Computed values

| crystal | space group | system | functional | remark | result |
|---|---|---|---|---|---|
| interstitial hydrogen near the SiO2-on-Si0.75Ge0.25(110) interface, Si0.75Ge0.25 strained to Si | - | on the a-SiO2 side, 4.3 Å from interface 1, bonds to Si: 1 at charge +1, 1 at charge -1 | HSE06 | one site in one model; one charge is only metastable; its rebonding leaves an atom further out short of a bond; this method missed its lab check; includes rebonding | ΔQ (0/-1) 6.2 amu^½ Å |
| (001) facet of monoclinic HfO2 hydroxylated to 7.6 bridging OH sites per nm² | - | band of the bend of OH bonded to two Hf (the 3rd highest in wavenumber of 4 such; 4 modes per cell) at the reacting site after the step O-H* + HfCl4 → O-HfCl3* + HCl, cell area 1.1 nm² | r²SCAN+rVV10 | such values missed their lab check in r2SCAN+rVV10; the product may have lower forms | intensity-weighted harmonic frequency ΣI_iω_i/ΣI_i 753 cm^-1; harmonic band position after H → D exchange 582 cm^-1 |
| AlSb | F-43m | Bi on Sb's site | DD-RSH-CAM | - | stable dopant charge state q (the only one) 0.00 e |
| Ga diffusion in bulk fcc Cu | - | - | r2SCAN | this method missed its lab check | migration energy of the Ga–vacancy pair on Cu sites 0.83 eV |
| aluminium nitride (AlN) | - | Sn_Al, charge 0, spin 1/2, about Cs symmetry, nucleus: Al with 4 N at 1.88 to 1.91 Å, 3.0 Å from the atom with the most spin, mean of 2 alike | DD-PBE0 on HSE06 geometries | this charge is never the stable one; the isotropic part lacks core polarization | ²⁷Al Fermi contact coupling A_iso -10.1 MHz; b(²⁷Al) = (A∥ − A_iso)/2 1.24 MHz |
| hexagonal La2O3 | P-3m1 | Mn on La's site, charge +2, spin 1, about C3v symmetry, nucleus: Mn with 4 O at 1.68 to 1.73 Å, part of the defect and with the most spin | DD-PBE0 on HSE06 geometries | transition-metal guests' couplings missed their lab check; the orbital term is left out, and may be large | isotropic ⁵⁵Mn HFC a_iso -98.8 MHz; ⁵⁵Mn anisotropic hyperfine coupling b (A∥ = a + 2b) 46.5 MHz |
| Bi at the coincidence interface of Mo(110) with Ti-terminated TiN(111) | - | one solute atom per 0.98 nm², matched at 14:13 surface cells, rotated by 0.8°, TiN strained by 0.2% and -2.7% | PBEsol | not checked against measurements; an idealized interface, with no sites tried inside the TiN | segregation energy at the most stable site, relative to a substitutional site in bulk Mo (negative = favorable segregation) -1.19 eV |
| gaseous Ir(acac)(CO)2 | - | name: (acetylacetonato)dicarbonyliridium | binary-encounter-Bethe (BEB) theory on G0W0 levels//ωB97X-D3(BJ) | not checked against measurements | 70 eV total electron ionisation (EI) cross-section 28.2 Å²; 100 eV total electron ionisation (EI) cross-section 28.0 Å²; 200 eV total electron ionisation (EI) cross-section 23.0 Å²; 500 eV total electron ionisation (EI) cross-section 13.9 Å²; 1000 eV total electron ionisation (EI) cross-section 8.54 Å² |
| β-Si3N4(0001) with 6.0 F and 6.0 NH per nm² | - | Zr atom (bonded to 4 Cl, and to F of the surface) of intact adsorbed ZrCl4, at a coverage of 0.67/nm² | PBEsol ΔSCF on r²SCAN+rVV10 geometries | its lab check passed, but had no case like this; its calibration, in a metal, may not carry over; less sure, as electrons probably drifted into a level that the hole pulls down; less sure for a transition metal in a compound | EB(Zr 3d5/2) (adsorbate-free surface E_vac = 0, calibrated to one experimental line) 187.79 eV |
| an O vacancy with added 2 F near the interface of amorphous HfO2 on amorphous SiO2 | - | 5.5 Å into the amorphous HfO2 from interface 1 | HSE06 | one site in one model; a lower structure may be missing; not checked against measurements | passivation energy with respect to molecular F2 for EF at midgap of amorphous HfO2 (exothermic < 0) -8.06 eV; passivation energy, 2 HF in and H2 out, exothermic < 0, Fermi level at amorphous HfO2 mid-gap -2.25 eV |
| amorphous In-Zn oxide (In:Zn = 2:1) | - | H atom (of a hydroxyl; nearest O at 0.972 and 2.11 Å; its O has Zn at 1.90 Å (which has 4 O), Zn at 2.18 Å (5 O), Zn at 2.30 Å (5 O)) at interstitial H (charge -1; as a hydroxyl; nearest metals Zn at 2.4 Å, Zn at 2.7 Å, Zn at 2.7 Å, In at 2.8 Å and In at 2.9 Å) | r2SCAN | such values missed their lab check, which had only other elements; a learned potential made the glass; it may ionize in a larger cell; metals trap two of the electrons, and in HSE06 such forms are almost never as stable as charge +1; includes a lasting rearrangement of the glass | NQCC C_Q for ²H 0.276 MHz; quadrupole asymmetry parameter η 0.03 |
| WO(CH3O)3Cl + CH3OH → WO(CH3O)4 + HCl (gas-phase protonolysis) | - | - | PW6B95-D3(BJ)//ωB97X-D3(BJ) | the same calculation in ωB97M-V missed its lab check on transition metals' reaction enthalpies | enthalpy change of the reaction at 298 K 25.0 kJ mol⁻¹ |
| reaction Ni(iPr-amd)* → Ni* + iPr-amd* on Ni/Si-terminated NiSi(010) (axes b < a < c) | - | iPr-amd: N,N'-diisopropylacetamidinate | rev-vdW-DF2 | this method puts whole depositions too far uphill | ΔE_rxn (species adsorbed separately) -0.06 eV |
| bare Mo(110) | - | band of the antisymmetric deformation of CH3 bonded to Mo and Si (the higher in wavenumber of 2 such; 2 modes per cell) at the reacting site before the step F* + SiMe3* → SiMe3F (earlier: SiMe3F dissociates at its bond to F), 1.1 nm² cell | PBEsol | such values missed their lab check in r2SCAN+rVV10 | intensity-weighted harmonic frequency ΣI_iω_i/ΣI_i 1403 cm^-1 |
| Ir(hfac)(CO)2 adsorbed on Ir(211) precovered with 5.5 O per nm² | - | 1.82 nm² cell, hfac: hexafluoroacetylacetonate | rev-vdW-DF2 | the layer rearranges into a higher form than its reference, and a lower one may exist; the search may have missed a lower arrangement of the layer | minimum Ir(ads)-Ir(surf) bond distance 2.61 angstrom; d_min(C–Ir), adsorbate C to surface Ir 2.11 angstrom; d_min(O–Ir), adsorbate O to surface Ir 2.12 angstrom; largest Ir-C bond length inside the adsorbate 2.02 angstrom; largest C-O bond length inside the adsorbate 1.31 angstrom; longest C–C bond in the adsorbed species 1.55 angstrom |
| single Co adatom on α-cristobalite SiO2(101) with 4.9 Si-H per nm² | - | no reaction with the surface | HSE06+D3(BJ)//r²SCAN+rVV10 | the same calculation in r2SCAN+rVV10 missed its lab check; rests on an intact structure that is metastable against reacting with the surface | energy gain on adsorption of an isolated atom, E(slab) + E(free atom) − E(adatom/slab) 0.06 eV |
| clean RuAl(110) surface | - | C atom (bonded to 3 H and Pt, and to Ru of the surface) of intact adsorbed Pt(MeCp)Me3, at a coverage of 1.00/nm² | RPBE ΔSCF on r²SCAN+rVV10 geometries | not checked against measurements; partly dissociated, with a bond stretched by over 18%; at best metastable, as a reacted form is lower | C 1s binding energy plus the adsorbate-free surface's work function, minus the 1s binding energy of C bonded to 3 H and Pt in gas-phase Pt(MeCp)Me3 -0.98 eV |
| wurtzite-structure AlN containing 12.5 at.% gallium and 12.5 at.% yttrium relative to total cations | - | stress-free, single Al36Ga6Y6N48 special quasirandom structure, lowest-barrier path found without constraints for polarization reversal in 48 formula units | r²SCAN+rVV10 | - | volume per cation at the transition state 23.07 Å³; c/a ratio at the transition state 1.616; theoretical VBM–CBM gap (at the transition state) 3.25 eV |
| monoclinic zirconium(IV) oxide | - | Pd_Zr, total spin moment of 0 μB in the 0 charge state and 1 μB in the -1 charge state | HISS | the host also self-traps holes; such values missed their lab check | vertical emission energy for radiative capture of a hole by the defect in charge state -1 1.26 eV; E_abs for hole photoemission to the valence band from q = 0 (vertical) 3.99 eV |
| gas-phase ion-pair formation e⁻ + CoCp(vtms) → CoCp⁻ + SiMe3(vinyl)⁺ + e⁻ | - | vtms: vinyltrimethylsilane | B2GP-PLYP-D3(BJ)//ωB97X-D3(BJ) | not checked against measurements; spin-contaminated; a structure keeps a stray imaginary mode | Eth (thermochemical, 0 K) 9.87 eV |
| fluorinated rutile SnO2(110), with 9.3 F per nm² | - | reaction Sn* + 4 F* + NMe3(g) → Sn vacancy + SnF4(NMe3)(g) at a top Sn atom (originally bonded to 5 O and 1 F), 1.29 nm² cell | r²SCAN+rVV10 | not checked against measurements; sensitive to the slab's thickness | energy of the overall reaction per atom removed 4.31 eV |
| reaction MoBr4* + Si* → MoBr3* + SiBr* on Si-terminated Mo3Si(110) precovered with 8.9 Si per nm² | - | surface cell area 1.35 nm² | optB88-vdW//rev-vdW-DF2 | the same calculation in rev-vdW-DF2 missed its lab check on clean surfaces' barriers; an adsorbed state may be short-lived; only an estimate, as no saddle converged | transition-state energy relative to the separately adsorbed reactants 0.64 eV |
| initially bare Si(100), with buckled dimers (p(2×2)), after adsorbing 10.2 N per nm² | - | reaction N(g) → N(surface), 1.18 nm² cell | RPBE//r²SCAN+rVV10 | r2SCAN+rVV10 missed its lab check on metals; a rebuilt layer, which a real surface needn't reach | mean ΔE_rxn from zero up to this coverage -6.03 eV |
| H-decorated V_C near the SiO2/polar-face 4H-SiC interface | - | in the 4H-SiC, 3.8 Å away from interface 1 with SiO2, Si face (0001) | HSE06 | one site in one model; this method missed its lab check | a_iso (29Si, atom with the most spin, q = +2) -113.6 MHz |
| orthorhombic (Pca2_1) Hf0.5Zr0.5O2(111) ferroelectric capacitor with Ru(0001) electrodes at zero bias | - | 6 cation planes thick, ordered alloy, hcp Ru strained to fit the film, abrupt single-domain model, polarization counted from cubic fluorite, with Sn in place of all the outermost cations at its top interface, polarized away from the top interface | LDA on r²SCAN+rVV10 geometries | not checked against measurements; the film became distorted at an interface | normal component of the electric field within the film (negative if directed against the polarisation) -2.6 MV/cm |
| orthorhombic iridium monosilicide (IrSi) | Pnma | Ta_Ir | r2SCAN | not checked against measurements | solution energy of Ta relative to bulk Ta and bulk Ir 0.83 eV |
| TiN(100) with each replaced N exchanged for 3 F, 5.6 per nm², starting from the bare surface | - | recoil ejection of F from the surface, single trajectory, F bonded to 3 Ti atoms of the slab and 2.81 Å lower than the highest atom, given 10.77 eV of kinetic energy along the outward normal, 0.71 nm² supercell, T = 0 K | r²SCAN molecular dynamics | - | surface-normal KE of F (t = 47.58 fs) 2.79 eV; surface-normal KE of F (t = 56.26 fs) 2.47 eV; surface-normal KE of F (t = 67.34 fs) 2.17 eV; surface-normal KE of F (t = 77.07 fs) 1.98 eV; surface-normal KE of F (t = 89.36 fs) 1.81 eV |
| F-43m AlP with [Be_Al] = 1.5×10²¹ cm⁻³ (6.25% of Al sites) | - | regularly spaced neutral dopants, constrained to the pristine r2SCAN cell, no SO coupling | TASK on r²SCAN geometries | not checked against measurements | E_VBM − EF 0.204 eV; Fermi level position below the conduction band minimum 2.675 eV |
| GaN(0001) with 0.75 ML F (relative to top-layer Ga) | - | reaction Ga* + F* + Si(CH3)3(OCH3)(g) → Ga(OCH3)* + SiF(CH3)3(g) at a top Ga atom (originally bonded to 3 N and 3 F), 1.40 nm² surface cell | HSE06-D3(BJ)//r²SCAN+rVV10 | not checked against measurements; the polar slab has an unscreened field | reaction energy of ligand uptake -0.90 eV |
| amorphous Ga-Zn-O with Ga:Zn = 2:1 | - | O atom (bonded to 2 Ga and 1 Zn; 3.07 Å from the defect) (the lower in coupling of 2 such) at an O vacancy (charge +2; the missing O was bonded to 2 Ga and 1 Zn; nearest metals Ga at 2.3 Å, Zn at 2.3 Å, Ga at 2.4 Å, Ga at 3.1 Å and Ga at 3.4 Å) | HSE06 on r²SCAN geometries | such values missed their lab check; a learned potential made the glass | oxygen-17 quadrupolar coupling C_Q 4.49 MHz |
| diamond-cubic Ge | Fd-3m | Sn on Ge's site next to interstitial F, at the measured lattice, charge +1 | r2SCAN | such values missed their lab check; one k-point can split like atoms by about 0.3 eV | Ge 2p binding-energy shift from the defect-free crystal in the initial-state approximation (average of 2 atoms 4.0 Å from the defect center) 0.25 eV; germanium 2p initial-state core-level shift (CLS) in binding energy with respect to the pristine crystal, for the one atom with the lower value among 2 inequivalent types 4.3 Å from the center of the defect 0.11 eV; Ge 2p BE shift vs. defect-free bulk in the initial-state approximation (single atom 4.3 Å from the defect centre, higher-valued of 2 environments at this distance) 0.27 eV; Ge 2p BE(defective) − BE(pristine), initial state only, 2-atom mean for the lower-valued of 2 kinds of site at 4.4 Å from the defect centre 0.21 eV; Ge 2p BE shift vs. defect-free bulk in the initial-state approximation (single atom 4.4 Å from the defect centre, higher-valued of 2 environments at this distance) 0.26 eV; Ge 2p binding energy shift relative to defect-free bulk in the initial-state approximation (single atom 4.5 Å from the defect centre) 0.25 eV |
| amorphous In-Ga-Zn-O (In:Ga:Zn = 3:1:2) | - | O atom (bonded to 1 In, 1 Ga and 1 Zn; 3.15 Å from the defect) at interstitial H (charge -1; as a hydroxyl; nearest metals Zn at 2.4 Å, Zn at 2.5 Å, Ga at 2.9 Å, Ga at 3.2 Å and In at 3.3 Å) | HSE06 on r²SCAN geometries | such values missed their lab check; a learned potential made the glass; it may ionize in a larger cell; metals trap two of the electrons, and in HSE06 such forms are almost never as stable as charge +1; includes a lasting rearrangement of the glass | oxygen-17 quadrupolar coupling C_Q 5.48 MHz |